Simulation summary

Zr3Hg (space group #221)
functional: r2SCAN
density: 9.06 g/cm3
ΔE vs. competing phases: 61 meV per atom
total DOS at the Fermi energy: 0.81 per eV per atom

Zr3Cu4Zn (space group #123), ISPIN = 1
functional: r2SCAN
density: 7.68 g/cm3
atomization energy per atom: 4.37 eV per atom
total DOS at the Fermi energy: 1.015 per eV per atom